Formula  Space group  Case  Functional  Remark  Result
orthorhombic Pt3Pd13  Amm2  Au substitutional on Pd (site 2 of 7), 1/26 substitution  r²SCAN  -  D(E) averaged from about 0.4 eV below to about 0.4 eV above EF 1.578 states/eV per atom
orthorhombic PuSb2  Cmce  (110) surface, 6.5 Å thick layer  optPBE-vdW  doubtful: it includes the strain energy of another functional's geometry  surface energy γ 0.68 J/m2
trigonal SrAu2AgZn2  P-3m1  (11-20) surface, 4.5 Å thick layer  r²SCAN  doubtful  D(E) averaged from about 0.2 eV below to about 0.2 eV above EF 0.327 states/eV per atom
monoclinic Ir2MnTe6  C2/m  (010) surface, 4.0 Å thick layer  r²SCAN  -  net magnetic moment μ 0.41 μB per atom
monoclinic Be2Si2AsP3  Pm  -  SevenNet-0 (machine-learned potential)  -  GH 23.67 GPa; VRH Young's modulus 64.18 GPa; highest zone-center phonon frequency of the computed cell 492.8 1/cm; ΔE_mix vs. Pmn21 BeSiP2 and Pmn21 BeSiAs2 -13.41 meV atom⁻¹; Poisson's ratio (Voigt–Reuss–Hill average) 0.356; longitudinal wave velocity of the polycrystalline aggregate 6.010 km s⁻¹
TaNb2SiC4  P3m1  B substituting for C (next to 3 Nb and 1 Si), 1 in 16  r2SCAN+SOC  -  D(E) averaged from about 0.4 eV below to about 0.4 eV above EF 0.357 states/eV per atom
rhombohedral Pt2CuIn4  R-3m  -  PET-OMAD-S (machine-learned potential)  -  bulk modulus 92 GPa
cubic Sc2IrAl  Fm-3m  Ta substitutional on Sc, 1/16 substitution  PET-OMAD-S (machine-learned potential)  -  substitution energy 1.16 eV
cubic ZnCu3O4  Pm-3m  -  PBEsol+DMFT  -  largest persistent d-electron local moment in the paramagnet 0.922 Bohr magnetons; max. instantaneous d moment 0.963 Bohr magnetons
tetragonal FeIr4ZnGa2  P4/mmm  neutral missing Zn atom, 32-atom supercell, referenced to the pure elements  GGA-PBEsol  -  defect formation enthalpy ΔHf 1.69 eV
Hf2ZrNbN4  P4/mmm  neutral Nb-on-Zr antisite, 32-atom cell, from the pure elements  r²SCAN  -  defect formation enthalpy ΔHf 1.42 eV
IrCu3  P63/mmc  -  GGA-PBEsol  -  lowest q = 0 optical phonon frequency ν_opt (minus sign if imaginary) 60.46 1/cm
rhombohedral Hf2ZrCr2N5  R-3m  neutral Hf antisite on the Cr site, 40-atom supercell  HSE  -  total magnetic moment per cell 19.45 Bohr magnetons; largest atomic spin magnetic moment 2.699 Bohr magnetons
trigonal In3Al5N7P  P3m1  neutral In antisite on the Al site (site 5 of 5), 48-atom supercell, referenced to the pure elements  HSE  doubtful: it includes the strain energy of another functional's geometry  defect formation enthalpy ΔHf 1.86 eV
cubic Nb  Im-3m  substitutional Zn impurity, 1/32 substitution  rev-vdW-DF2  -  D(E) averaged from about 0.4 eV below to about 0.4 eV above EF 1.336 states/eV per atom
Ge3BiGaTe6  Cm  neutral Ge vacancy (site 2 of 3), 33-atom cell, from the pure elements  LDA  -  defect formation enthalpy ΔHf 1.02 eV